Ba₂Sr₄Se₃Te₃ (#12)
functional: r2SCAN
mass density: 4.756 g cm⁻³
nearest-neighbor distance averaged over all atoms: 3.223 Å
cell length a: 8.102 Å
cell parameter along the b axis: 14.02 Å
lattice constant c: 8.128 Å
β angle of the conventional unit cell: 109.7 degrees

Sn₆S₃SeTe₂ (#12)
functional: PBEsol
mass density: 5.989 g cm⁻³
nearest-neighbor distance averaged over all atoms: 2.917 Å
cell length a: 13.89 Å
cell parameter along the b axis: 4.223 Å
lattice constant c: 11.92 Å
β angle of the conventional unit cell: 115.0 degrees

InGa₃Al₂Sb₆ (#25)
functional: r2SCAN
mass density: 5.104 g cm⁻³
nearest-neighbor distance averaged over all atoms: 2.677 Å
cell length a: 4.398 Å
cell parameter along the b axis: 13.20 Å
lattice constant c: 6.211 Å
mean bond length between the Sb site and its 4 nearest neighbours: 2.694 Å

baddeleyite-type TiO₂
functional: r2SCAN
mass density: 4.570 g cm⁻³
nearest-neighbor distance averaged over all atoms: 1.906 Å
cell length a: 4.804 Å
cell parameter along the b axis: 4.867 Å
lattice constant c: 5.040 Å
β angle of the conventional unit cell: 99.88 degrees
measured: density = 4.72 g/cm³ (akaogiite)

BeHgMnTe3 (Imm2)
functional: HSE06
remark: not the ground state
mass density: 6.016 g cm⁻³
nearest-neighbor distance averaged over all atoms: 2.636 Å
cell length a: 4.315 Å
cell parameter along the b axis: 4.346 Å
lattice constant c: 19.06 Å
mean bond length between the Mn site and its 4 nearest neighbours: 2.745 Å

Cu3Au-type Ni₃Sn, +0.8% uniaxial strain along [001]
functional: r2SCAN
mass density: 9.732 g cm⁻³
nearest-neighbor distance averaged over all atoms: 2.601 Å
shortest Ni–neighbor distance in the first coordination shell: 2.601 Å
largest Ni–ligand distance in the first coordination shell: 2.615 Å
mean lateral strain ε_lat: -0.271 %

Pb₃MgSe₄ (#123)
functional: r2SCAN
mass density: 7.218 g cm⁻³
nearest-neighbor distance averaged over all atoms: 2.872 Å
cell length a: 4.293 Å
lattice constant c: 12.01 Å
mean bond length between the Mg site and its 6 nearest neighbours: 2.936 Å

ScIr₃B₂ (#191)
functional: r2SCAN
mass density: 13.86 g cm⁻³
nearest-neighbor distance averaged over all atoms: 2.283 Å
cell length a: 5.539 Å
lattice constant c: 2.902 Å
mean bond length between the Sc site and its 20 nearest neighbours: 3.125 Å

Ag₂CaPbCl₆ (#146)
functional: r2SCAN
mass density: 4.174 g cm⁻³
nearest-neighbor distance averaged over all atoms: 2.711 Å
cell length a: 7.008 Å
lattice constant c: 18.96 Å
average distance from Ag to its 6 nearest neighbors: 2.785 Å

TaIrTiAl (#216)
functional: r2SCAN
remark: not the ground state
mass density: 11.84 g cm⁻³
nearest-neighbor distance averaged over all atoms: 2.733 Å
cell length a: 6.312 Å
mean bond length between the Ta site and its 8 nearest neighbours: 2.733 Å

LiInSeS (#24)
functional: r2SCAN
mass density: 3.946 g cm⁻³
nearest-neighbor distance averaged over all atoms: 2.484 Å
cell length a: 5.784 Å
cell parameter along the b axis: 5.907 Å
lattice constant c: 11.47 Å
mean bond length between the In site and its 4 nearest neighbours: 2.537 Å

CdHgSe₂ (#122)
functional: r2SCAN
mass density: 6.675 g cm⁻³
nearest-neighbor distance averaged over all atoms: 2.664 Å
cell length a: 6.161 Å
lattice constant c: 12.35 Å
mean bond length between the Se site and its 4 nearest neighbours: 2.670 Å

SnS₂ (#33)
functional: r2SCAN
mass density: 3.549 g cm⁻³
nearest-neighbor distance averaged over all atoms: 2.405 Å
cell length a: 6.486 Å
cell parameter along the b axis: 8.339 Å
lattice constant c: 6.327 Å
mean bond length between the Sn site and its 4 nearest neighbours: 2.411 Å
measured: SnS2 (berndtite, P-3m1): density = 4.5 g/cm³ (synthetic)

Sn₅Si₃ (#215)
functional: r2SCAN
mass density: 4.838 g cm⁻³
nearest-neighbor distance averaged over all atoms: 2.647 Å
cell length a: 6.150 Å
mean bond length between the Sn site and its 4 nearest neighbours: 2.685 Å

InAuSb2 (Pmm2)
functional: PBEsol
mass density: 9.458 g cm⁻³
nearest-neighbor distance averaged over all atoms: 2.843 Å
cell length a: 5.513 Å
cell parameter along the b axis: 5.523 Å
lattice constant c: 3.202 Å
mean bond length between the Au site and its 6 nearest neighbours: 2.928 Å

BaSrSn₄As₄ (#10)
functional: r2SCAN+rVV10
mass density: 5.856 g cm⁻³
nearest-neighbor distance averaged over all atoms: 2.870 Å
cell length a: 7.367 Å
cell parameter along the b axis: 4.259 Å
lattice constant c: 9.358 Å
β angle of the conventional unit cell: 105.1 degrees

CsCl₂ (#12)
functional: r2SCAN
mass density: 2.859 g cm⁻³
nearest-neighbor distance averaged over all atoms: 2.793 Å
cell length a: 6.754 Å
cell parameter along the b axis: 6.754 Å
lattice constant c: 10.90 Å
β angle of the conventional unit cell: 107.8 degrees

Al₄Ga₂SbAs₅ (#146)
functional: HSE06
mass density: 4.302 g cm⁻³
nearest-neighbor distance averaged over all atoms: 2.477 Å
cell length a: 7.040 Å
lattice constant c: 20.07 Å
average distance from Sb to its 4 nearest neighbors: 2.616 Å
average distance from As to its 4 nearest neighbors: 2.473 Å

SnSi₃Ge₂N₈ (#6)
functional: r2SCAN
mass density: 4.561 g cm⁻³
nearest-neighbor distance averaged over all atoms: 1.772 Å
cell length a: 7.869 Å
cell parameter along the b axis: 3.046 Å
lattice constant c: 7.974 Å
β angle of the conventional unit cell: 118.7 degrees

NbW (#35)
functional: r2SCAN
mass density: 13.68 g cm⁻³
nearest-neighbor distance averaged over all atoms: 2.759 Å
cell length a: 3.212 Å
cell parameter along the b axis: 4.566 Å
lattice constant c: 13.75 Å
first-shell ⟨d⟩ at the Nb site: 2.961 Å

MnFeAuAl3 (I4/mmm)
functional: PBEsol
mass density: 8.169 g cm⁻³
nearest-neighbor distance averaged over all atoms: 2.532 Å
cell length a: 4.123 Å
lattice constant c: 18.59 Å
mean bond length between the Au site and its 12 nearest neighbours: 2.820 Å

Na2Ag2Br3I (C2)
functional: r2SCAN
mass density: 3.828 g cm⁻³
nearest-neighbor distance averaged over all atoms: 2.755 Å
cell length a: 14.41 Å
cell parameter along the b axis: 6.556 Å
lattice constant c: 6.344 Å
β angle of the conventional unit cell: 114.6 degrees

InAl₃Sb₄ (#8)
functional: r2SCAN
mass density: 4.605 g cm⁻³
nearest-neighbor distance averaged over all atoms: 2.686 Å
cell length a: 14.70 Å
cell parameter along the b axis: 4.430 Å
lattice constant c: 7.679 Å
β angle of the conventional unit cell: 99.98 degrees

BiNbO₄ (#141)
functional: HSE06
mass density: 6.492 g cm⁻³
nearest-neighbor distance averaged over all atoms: 1.926 Å
cell length a: 7.434 Å
lattice constant c: 6.774 Å
mean bond length between the Nb site and its 4 nearest neighbours: 1.837 Å
measured: BiNbO4 (phase not stated): density = 7.297 g/cm³ (from XRD lattice parameters)